Relaxed structures from a DFT study of the Sb vacancy at the Al core of the 30° Shockley partial in AlSb (F-43m)

They can include metastable forms and reference structures, such as a clean host or a free molecule. Learned potentials proposed many of the starting structures, and made any amorphous part.

The defect in the perfect supercell (Al288Sb287, charge -3), relaxed in r2SCAN:
575
Lattice="22.7057 -21.4071 0 22.7057 21.4071 0 0 0 17.4789" pbc="T T T"
Sb 22.698 -18.741 -0.002
Al 25.222 -17.839 0.002
Sb 25.231 -15.167 0.005
Al 20.18 -14.279 0.002
Al 27.757 -14.263 0.005
Sb 12.615 -11.597 -0.001
Sb 20.186 -11.6 0.005
Sb 27.76 -11.6 0.011
Al 15.139 -10.703 0.002
Al 22.714 -10.707 0.008
Sb 15.138 -8.025 0.004
Sb 22.714 -8.03 0.009
Sb 30.293 -8.029 0.001
Al 10.088 -7.129 0
Al 17.665 -7.133 0.006
Al 25.248 -7.146 0.005
Sb 10.089 -4.452 0.002
Sb 17.662 -4.456 0.007
Sb 25.239 -4.466 0.003
Al 12.612 -3.554 0.005
Al 20.19 -3.569 0.006
Sb 5.042 -0.884 0
Sb 12.613 -0.879 0.007
Sb 20.186 -0.892 0.006
Al 7.564 0.021 0.004
Al 15.136 0.02 0.008
Al 22.714 -0.004 0.002
Sb 7.571 2.695 0.007
Sb 15.133 2.694 0.01
Sb 22.709 2.673 0.001
Al 10.091 3.609 0.009
Al 17.659 3.58 0.005
Sb 10.096 6.278 0.009
Sb 17.656 6.251 0.002
Al 20.177 7.142 0
Al 12.613 7.191 0.013
Sb 12.606 9.841 0.009
Al 15.108 10.737 0.021
Sb 33.967 -8.017 1.961
Al 36.511 -7.211 2.066
Sb 36.544 -4.512 2.122
Al 31.597 -3.691 2.067
Al 39.054 -3.609 2.148
Sb 31.55 -0.977 2.147
Al 34.059 -0.05 2.147
Sb 18.856 13.379 2.127
Al 21.435 -17.847 2.183
Sb 21.445 -15.169 2.187
Sb 29.019 -15.153 2.195
Al 16.396 -14.281 2.182
Al 23.971 -14.272 2.19
Sb 16.4 -11.6 2.187
Sb 23.975 -11.597 2.195
Sb 31.549 -11.573 2.185
Al 11.353 -10.702 2.184
Al 18.925 -10.706 2.19
Al 26.507 -10.706 2.192
Sb 11.352 -8.024 2.186
Sb 18.925 -8.028 2.192
Sb 26.506 -8.031 2.194
Al 29.048 -7.156 2.173
Al 13.877 -7.13 2.189
Al 21.455 -7.141 2.194
Sb 6.301 -4.454 2.182
Sb 13.874 -4.452 2.191
Sb 21.451 -4.463 2.192
Sb 29.031 -4.478 2.175
Al 8.824 -3.556 2.186
Al 16.4 -3.559 2.192
Al 23.982 -3.578 2.188
Sb 1.249 -0.896 2.179
Sb 8.827 -0.88 2.188
Sb 16.397 -0.883 2.194
Sb 23.973 -0.898 2.188
Sb 39.085 -0.922 2.164
Al 3.772 0.004 2.185
Al 11.35 0.023 2.192
Al 18.925 0.003 2.191
Al 26.502 -0.013 2.181
Al 41.602 -0.021 2.172
Sb 34.057 2.641 2.168
Sb 3.782 2.678 2.188
Sb 11.351 2.696 2.193
Sb 18.921 2.678 2.19
Sb 26.494 2.668 2.183
Sb 41.619 2.661 2.178
Al 36.576 3.544 2.171
Al 6.306 3.584 2.193
Al 13.876 3.595 2.2
Al 21.446 3.568 2.187
Al 29.02 3.558 2.18
Sb 21.443 6.244 2.184
Sb 29.015 6.238 2.181
Sb 36.58 6.228 2.179
Sb 13.871 6.264 2.199
Al 23.965 7.135 2.182
Al 31.537 7.131 2.179
Al 8.839 7.171 2.197
Al 16.394 7.151 2.189
Sb 16.401 9.818 2.184
Sb 23.964 9.812 2.178
Sb 31.536 9.811 2.181
Al 11.386 10.739 2.197
Al 18.91 10.707 2.183
Al 26.484 10.703 2.179
Sb 26.482 13.381 2.177
Al 21.386 14.261 2.158
Al 29.004 14.276 2.181
Sb 21.417 16.939 2.164
Al 23.939 17.833 2.174
Al 32.843 -7.187 4.267
Sb 32.798 -4.501 4.326
Sb 40.34 -4.474 4.341
Al 35.319 -3.611 4.319
Sb 35.315 -0.923 4.345
Al 30.302 -0.052 4.335
Sb 15.092 13.378 4.297
Sb 22.679 13.381 4.344
Al 17.616 14.252 4.333
Sb 22.701 -18.735 4.369
Al 25.225 -17.836 4.373
Sb 17.66 -15.17 4.368
Sb 25.233 -15.161 4.377
Al 20.184 -14.275 4.372
Al 27.76 -14.263 4.38
Sb 12.616 -11.6 4.368
Sb 20.188 -11.597 4.376
Sb 27.764 -11.591 4.385
Al 15.139 -10.704 4.372
Al 22.717 -10.706 4.38
Al 30.299 -10.703 4.376
Sb 15.14 -8.025 4.375
Sb 22.717 -8.029 4.382
Sb 30.293 -8.029 4.377
Al 10.087 -7.129 4.369
Al 17.667 -7.133 4.379
Al 25.252 -7.147 4.38
Sb 10.087 -4.452 4.372
Sb 17.661 -4.455 4.378
Sb 25.245 -4.468 4.372
Al 5.032 -3.564 4.366
Al 12.611 -3.555 4.375
Al 20.191 -3.571 4.377
Al 27.78 -3.588 4.36
Sb 5.039 -0.888 4.37
Sb 12.611 -0.879 4.378
Sb 20.186 -0.894 4.376
Sb 27.763 -0.907 4.364
Sb 42.875 -0.902 4.359
Al 7.563 0.013 4.375
Al 15.136 0.015 4.381
Al 22.714 -0.006 4.373
Al 37.831 -0.024 4.35
Al 45.396 -0.005 4.365
Sb 30.284 2.64 4.353
Sb 7.568 2.686 4.379
Sb 15.133 2.689 4.386
Sb 22.708 2.672 4.371
Sb 37.839 2.659 4.359
Al 32.802 3.545 4.353
Al 10.092 3.591 4.382
Al 17.66 3.576 4.377
Al 25.234 3.561 4.367
Al 40.359 3.556 4.363
Sb 17.658 6.247 4.373
Sb 25.23 6.24 4.366
Sb 32.799 6.229 4.361
Sb 10.091 6.26 4.386
Al 20.179 7.14 4.369
Al 27.752 7.133 4.364
Al 35.321 7.127 4.363
Al 12.616 7.162 4.39
Sb 12.605 9.828 4.406
Sb 20.182 9.814 4.367
Sb 27.751 9.811 4.364
Al 15.13 10.707 4.366
Al 22.699 10.704 4.364
Al 30.272 10.705 4.365
Sb 30.27 13.383 4.366
Al 25.204 14.27 4.357
Sb 25.214 16.948 4.36
Al 20.153 17.825 4.353
Al 36.568 -7.159 6.51
Sb 36.568 -4.475 6.527
Al 31.565 -3.609 6.529
Al 39.086 -3.589 6.534
Sb 31.544 -0.921 6.539
Sb 39.096 -0.905 6.54
Al 34.065 -0.026 6.535
Al 41.614 -0.011 6.546
Sb 34.06 2.659 6.542
Al 29.025 3.548 6.538
Al 36.581 3.555 6.545
Sb 29.017 6.231 6.544
Sb 36.583 6.237 6.55
Al 31.538 7.128 6.545
Sb 23.967 9.812 6.548
Sb 31.536 9.808 6.549
Al 26.487 10.705 6.549
Sb 18.899 13.379 6.527
Sb 26.478 13.382 6.543
Al 21.419 14.265 6.537
Al 29.002 14.276 6.549
Sb 21.429 16.944 6.54
Al 23.949 17.837 6.547
Al 21.441 -17.841 6.555
Sb 21.449 -15.163 6.559
Sb 29.02 -15.151 6.57
Al 16.4 -14.275 6.554
Al 23.975 -14.267 6.564
Sb 16.403 -11.596 6.557
Sb 23.982 -11.592 6.567
Sb 31.544 -11.578 6.583
Al 11.353 -10.703 6.552
Al 18.93 -10.704 6.562
Al 26.515 -10.702 6.575
Sb 11.35 -8.024 6.554
Sb 18.933 -8.026 6.565
Sb 26.519 -8.027 6.571
Sb 34.038 -8.014 6.556
Al 29.06 -7.151 6.58
Al 13.874 -7.129 6.558
Al 21.466 -7.14 6.572
Sb 6.299 -4.454 6.553
Sb 13.873 -4.451 6.561
Sb 21.455 -4.462 6.562
Sb 29.028 -4.472 6.555
Al 8.822 -3.557 6.557
Al 16.398 -3.557 6.564
Al 23.986 -3.579 6.559
Sb 1.254 -0.892 6.551
Sb 8.826 -0.881 6.561
Sb 16.395 -0.88 6.569
Sb 23.977 -0.9 6.556
Al 3.776 0.006 6.556
Al 11.35 0.02 6.565
Al 18.924 0.002 6.561
Al 26.507 -0.015 6.552
Sb 3.785 2.682 6.559
Sb 11.35 2.694 6.571
Sb 18.922 2.676 6.56
Sb 26.497 2.666 6.55
Sb 41.624 2.67 6.55
Al 6.309 3.584 6.565
Al 13.874 3.594 6.574
Al 21.446 3.568 6.556
Sb 21.444 6.244 6.554
Sb 13.868 6.266 6.584
Al 16.395 7.145 6.559
Al 23.966 7.135 6.55
Al 8.842 7.159 6.577
Sb 16.392 9.816 6.555
Al 11.369 10.723 6.601
Al 18.911 10.704 6.551
Sb 22.707 -18.729 8.74
Al 25.23 -17.83 8.746
Sb 17.665 -15.164 8.739
Sb 25.24 -15.155 8.75
Al 20.19 -14.27 8.745
Sb 12.615 -11.596 8.737
Sb 20.197 -11.592 8.748
Al 15.139 -10.703 8.741
Sb 15.137 -8.024 8.742
Al 10.086 -7.128 8.739
Al 17.663 -7.133 8.745
Sb 10.087 -4.451 8.742
Sb 17.663 -4.456 8.746
Sb 25.245 -4.467 8.746
Sb 32.804 -4.479 8.733
Sb 40.352 -4.466 8.725
Al 5.034 -3.56 8.739
Al 12.611 -3.553 8.746
Al 20.192 -3.568 8.745
Al 35.326 -3.594 8.734
Sb 5.042 -0.883 8.742
Sb 20.188 -0.892 8.745
Sb 27.764 -0.906 8.739
Sb 35.319 -0.908 8.725
Sb 42.882 -0.896 8.732
Al 7.565 0.019 8.747
Al 22.716 -0.004 8.741
Al 30.292 -0.019 8.729
Al 37.838 -0.015 8.73
Al 45.402 0 8.737
Sb 22.71 2.673 8.74
Sb 30.279 2.664 8.728
Sb 37.843 2.668 8.732
Al 17.659 3.574 8.745
Al 25.236 3.562 8.735
Al 32.802 3.556 8.729
Al 40.364 3.563 8.736
Sb 17.657 6.244 8.743
Sb 25.231 6.241 8.735
Sb 32.799 6.237 8.732
Al 20.178 7.139 8.739
Al 27.755 7.129 8.73
Al 35.321 7.131 8.735
Sb 20.179 9.813 8.737
Sb 27.752 9.809 8.732
Al 15.131 10.709 8.744
Al 22.698 10.703 8.732
Al 30.273 10.704 8.734
Sb 15.119 13.382 8.705
Sb 22.694 13.38 8.724
Sb 30.268 13.383 8.735
Al 17.636 14.261 8.722
Al 25.214 14.272 8.73
Sb 25.218 16.95 8.734
Al 20.163 17.83 8.729
Al 27.767 -14.253 8.76
Sb 27.777 -11.581 8.765
Al 22.728 -10.701 8.757
Al 30.313 -10.689 8.791
Sb 22.74 -8.025 8.757
Sb 30.311 -8.016 8.784
Al 32.859 -7.163 8.846
Al 25.284 -7.146 8.774
Al 27.779 -3.589 8.75
Sb 12.61 -0.876 8.751
Al 15.133 0.026 8.754
Sb 7.571 2.693 8.752
Sb 15.127 2.703 8.767
Al 10.094 3.602 8.758
Sb 10.095 6.273 8.77
Al 12.617 7.184 8.778
Sb 12.6 9.855 8.814
Al 21.444 -17.837 10.926
Sb 21.456 -15.159 10.93
Sb 29.032 -15.136 10.946
Al 16.4 -14.275 10.924
Al 23.983 -14.26 10.938
Sb 16.401 -11.595 10.926
Sb 23.998 -11.584 10.941
Al 11.353 -10.702 10.922
Al 18.927 -10.703 10.929
Sb 11.35 -8.023 10.924
Sb 18.926 -8.026 10.928
Al 36.557 -7.18 10.913
Al 13.875 -7.129 10.927
Al 21.456 -7.138 10.93
Sb 6.302 -4.452 10.923
Sb 13.874 -4.452 10.929
Sb 21.452 -4.461 10.93
Sb 29.034 -4.473 10.935
Sb 36.565 -4.481 10.924
Al 8.825 -3.552 10.928
Al 16.4 -3.559 10.93
Al 23.984 -3.575 10.931
Al 31.564 -3.596 10.936
Al 39.075 -3.59 10.914
Sb 1.256 -0.889 10.923
Sb 8.829 -0.875 10.932
Sb 16.398 -0.883 10.933
Sb 23.975 -0.896 10.926
Sb 31.542 -0.908 10.915
Sb 39.098 -0.904 10.915
Al 3.778 0.012 10.928
Al 11.351 0.031 10.937
Al 18.926 0.005 10.93
Al 26.504 -0.011 10.924
Al 34.064 -0.019 10.917
Al 41.615 -0.009 10.918
Sb 3.79 2.689 10.932
Sb 11.351 2.707 10.946
Sb 18.922 2.679 10.931
Sb 26.495 2.669 10.92
Sb 34.06 2.665 10.914
Sb 41.628 2.673 10.921
Al 6.313 3.599 10.939
Al 21.447 3.569 10.925
Al 29.021 3.558 10.916
Al 36.581 3.557 10.919
Sb 21.444 6.244 10.924
Sb 29.015 6.239 10.917
Sb 36.583 6.239 10.92
Al 16.392 7.146 10.927
Al 23.966 7.135 10.92
Al 31.538 7.131 10.917
Sb 16.394 9.808 10.926
Sb 23.965 9.813 10.919
Sb 31.536 9.811 10.919
Al 18.906 10.704 10.921
Al 26.486 10.703 10.918
Sb 18.903 13.379 10.913
Sb 26.482 13.382 10.917
Al 21.42 14.265 10.911
Al 29.004 14.277 10.921
Sb 21.428 16.944 10.918
Al 23.948 17.84 10.92
Sb 31.571 -11.544 10.988
Al 26.535 -10.689 10.963
Al 34.106 -10.612 11.046
Sb 26.571 -8.015 10.962
Al 29.145 -7.155 11.042
Al 13.867 3.629 10.954
Sb 13.852 6.309 10.986
Al 8.85 7.196 10.962
Sb 34.017 -7.946 11.152
Sb 22.709 -18.727 13.111
Al 25.233 -17.821 13.117
Sb 17.663 -15.167 13.109
Sb 25.253 -15.145 13.122
Al 20.185 -14.272 13.113
Al 27.782 -14.228 13.136
Sb 12.615 -11.596 13.107
Sb 20.189 -11.595 13.114
Sb 27.821 -11.556 13.142
Al 15.139 -10.702 13.111
Al 22.717 -10.704 13.118
Sb 15.138 -8.024 13.112
Sb 22.714 -8.027 13.113
Al 10.087 -7.128 13.109
Al 17.665 -7.133 13.114
Al 25.247 -7.145 13.115
Sb 10.089 -4.451 13.111
Sb 17.662 -4.455 13.115
Sb 25.242 -4.464 13.113
Sb 32.802 -4.482 13.107
Sb 40.338 -4.475 13.1
Al 5.036 -3.557 13.108
Al 12.612 -3.554 13.114
Al 20.19 -3.568 13.114
Al 27.78 -3.585 13.123
Al 35.305 -3.589 13.134
Sb 5.046 -0.879 13.112
Sb 12.613 -0.878 13.118
Sb 20.187 -0.892 13.114
Sb 27.759 -0.902 13.108
Sb 35.325 -0.903 13.098
Sb 42.877 -0.9 13.104
Al 7.568 0.029 13.117
Al 15.136 0.02 13.117
Al 22.715 -0.003 13.111
Al 30.288 -0.018 13.105
Al 37.835 -0.015 13.104
Al 45.398 0.001 13.108
Sb 7.579 2.706 13.123
Sb 15.134 2.694 13.122
Sb 22.709 2.674 13.11
Sb 30.277 2.665 13.101
Sb 37.844 2.667 13.103
Al 10.098 3.631 13.132
Al 17.66 3.582 13.116
Al 25.235 3.563 13.106
Al 32.801 3.557 13.101
Al 40.362 3.561 13.107
Sb 25.23 6.242 13.105
Sb 32.798 6.238 13.103
Sb 10.108 6.305 13.148
Sb 17.655 6.253 13.116
Al 20.176 7.141 13.108
Al 27.753 7.132 13.103
Al 35.321 7.131 13.105
Sb 20.176 9.814 13.108
Sb 27.751 9.811 13.103
Al 15.094 10.718 13.089
Al 22.694 10.704 13.103
Al 30.273 10.705 13.105
Sb 15.108 13.375 13.099
Sb 22.69 13.381 13.1
Sb 30.27 13.383 13.106
Al 17.608 14.254 13.098
Al 25.211 14.272 13.103
Sb 25.22 16.951 13.104
Al 20.147 17.827 13.102
Al 30.363 -10.617 13.213
Sb 30.524 -7.951 13.212
Al 12.599 7.31 13.174
Sb 12.54 9.995 13.328
Al 33.237 -7.097 13.837
Al 35.868 -7.589 14.991
Sb 36.478 -4.733 15.239
Al 21.427 -17.855 15.294
Sb 21.442 -15.174 15.297
Sb 29.075 -15.097 15.311
Al 16.398 -14.276 15.293
Al 23.968 -14.273 15.301
Sb 16.401 -11.596 15.296
Sb 23.974 -11.598 15.303
Al 11.353 -10.702 15.293
Al 18.926 -10.704 15.299
Al 26.506 -10.702 15.306
Sb 11.352 -8.024 15.294
Sb 18.926 -8.026 15.3
Sb 26.497 -8.027 15.296
Al 29.046 -7.178 15.292
Al 13.876 -7.129 15.297
Al 21.456 -7.139 15.301
Sb 6.302 -4.453 15.293
Sb 13.875 -4.452 15.299
Sb 21.45 -4.461 15.3
Sb 29.038 -4.481 15.294
Al 38.959 -3.689 15.268
Al 8.825 -3.554 15.296
Al 16.4 -3.559 15.3
Al 23.981 -3.577 15.297
Al 31.583 -3.59 15.296
Sb 39.062 -0.976 15.277
Sb 1.26 -0.886 15.291
Sb 8.829 -0.878 15.299
Sb 16.398 -0.882 15.302
Sb 23.974 -0.897 15.296
Sb 31.535 -0.904 15.293
Al 3.783 0.021 15.295
Al 11.351 0.026 15.302
Al 18.925 0.005 15.299
Al 26.503 -0.01 15.293
Al 34.059 -0.022 15.283
Al 41.578 -0.045 15.285
Sb 41.611 2.644 15.289
Sb 3.803 2.701 15.299
Sb 11.354 2.699 15.307
Sb 18.922 2.679 15.3
Sb 26.494 2.67 15.291
Sb 34.059 2.663 15.286
Al 6.328 3.629 15.304
Al 13.874 3.609 15.304
Al 21.446 3.57 15.295
Al 29.02 3.557 15.288
Al 36.579 3.556 15.287
Sb 21.443 6.245 15.293
Sb 29.015 6.238 15.289
Sb 36.582 6.238 15.29
Sb 13.868 6.278 15.307
Al 23.965 7.135 15.29
Al 31.537 7.131 15.288
Al 16.39 7.168 15.3
Al 8.892 7.313 15.321
Sb 16.372 9.832 15.294
Sb 23.964 9.812 15.288
Sb 31.536 9.811 15.29
Al 18.889 10.703 15.288
Al 26.485 10.703 15.288
Sb 18.89 13.377 15.283
Sb 26.482 13.381 15.288
Al 21.408 14.264 15.285
Al 29.004 14.276 15.291
Sb 21.428 16.943 15.282
Al 23.948 17.841 15.288
Sb 31.76 -11.407 15.35
Al 34.244 -9.858 15.611
Al 32.906 -7.577 16.753
Sb 14.948 13.387 17.268
Sb 32.807 -4.729 17.374
Sb 40.315 -4.497 17.441
Al 35.265 -3.684 17.377
Sb 35.304 -0.974 17.447
Al 17.496 14.226 17.419
Sb 17.657 -15.177 17.477
Al 30.286 -10.687 17.453
Al 5.034 -3.56 17.476
Al 27.776 -3.591 17.466
Sb 27.759 -0.906 17.477
Sb 42.867 -0.914 17.467
Al 30.287 -0.017 17.474
Al 37.812 -0.049 17.453
Al 45.388 -0.012 17.472
Sb 37.833 2.642 17.467
Sb 30.276 2.666 17.476
Al 40.351 3.547 17.472
Al 25.234 3.563 17.477
Al 32.8 3.555 17.47
Sb 25.23 6.241 17.475
Sb 32.798 6.237 17.474
Al 27.753 7.132 17.474
Al 35.32 7.131 17.475
Sb 20.174 9.815 17.472
Sb 27.751 9.811 17.473
Al 22.692 10.702 17.472
Al 30.273 10.704 17.475
Sb 22.689 13.379 17.467
Sb 30.271 13.383 17.476
Al 25.21 14.271 17.472
Sb 25.218 16.949 17.472
Al 20.128 17.811 17.458
